Simulation summary

We ran r2SCAN+rVV10 on (Br$_{3}$)(AsF$_{6}$) (P$\bar{1}$) and found that its distance to the next valence band is 0.02 eV.
When zinc oxysulphate (Cmcm) is calculated with r²SCAN, the distance to the next valence band is 0.32 eV.